Simulation summary

At the r2SCAN level, Al1 In1 Sb2 (space group I-42d, No. 122) (temperature: 300, carriers: electrons, doping: 19) shows a share of polar phonons in the pure crystal's scattering of electrons at 300 K of 87 %, a rate at which polar phonons scatter electrons in the pure crystal at 300 K of 5.3 per ps, an electrons' deformation potential of 6.0 eV and an electronic permittivity, as AMSET was given it of 12.0. At the AMSET without the carriers' screening of phonons (r2SCAN's bands fitted to HSE06's, with spin-orbit coupling) level, As1 Cd1 In1 S1 (space group R3m, No. 160) shows a share of polar phonons in the pure crystal's scattering of electrons at 300 K of 97 %, a ratio of the best axis's peak power factor with electrons at 300 K by AMSET to the worst axis's at that doping of 1.1, a peak power factor with electrons at 300 K by AMSET along the best axis of 4.1 μW/(cm K²), a conductivity with 10¹⁹ electrons per cm³ at 300 K by AMSET of 700 S/cm and a mobility with 10¹⁹ electrons per cm³ at 300 K by AMSET of 437 cm²/(V s). According to AMSET without the carriers' screening of phonons (r2SCAN's bands fitted to HSE06's, with spin-orbit coupling), ε-indium(III) sulfide has a share of polar phonons in the pure crystal's scattering of electrons at 300 K of 98 %, a ratio of the best axis's peak power factor with electrons at 300 K by AMSET to the worst axis's at that doping of 1.0, a peak power factor with electrons at 300 K by AMSET along the best axis of 2.2 μW/(cm K²), a conductivity with 10¹⁹ electrons per cm³ at 300 K by AMSET of 420 S/cm and a mobility with 10¹⁹ electrons per cm³ at 300 K by AMSET of 262 cm²/(V s). At the AMSET without the carriers' screening of phonons (r2SCAN's bands fitted to HSE06's, with spin-orbit coupling) level, Ge1 K1 Sb1 (space group Pnma, No. 62) shows a share of polar phonons in the pure crystal's scattering of electrons at 300 K of 82 %, a ratio of the best axis's peak power factor with electrons at 300 K by AMSET to the worst axis's at that doping of 1000, a peak power factor with electrons at 300 K by AMSET along the best axis of 92.3 μW/(cm K²), a conductivity with 10¹⁹ electrons per cm³ at 300 K by AMSET of 64 S/cm and a mobility with 10¹⁹ electrons per cm³ at 300 K by AMSET of 40 cm²/(V s). At the r2SCAN level, C16 Ge1 Si15 (space group P-42m, No. 111) (temperature: 300, carriers: electrons, doping: 19) shows a share of polar phonons in the pure crystal's scattering of electrons at 300 K of 84 %, a rate at which polar phonons scatter electrons in the pure crystal at 300 K of 1.2 per ps, an electronic permittivity, as AMSET was given it of 6.6, a static permittivity, as AMSET was given it of 9.9, a polar phonon's effective energy of 119 meV and a longitudinal modulus, as AMSET was given it of 492 GPa.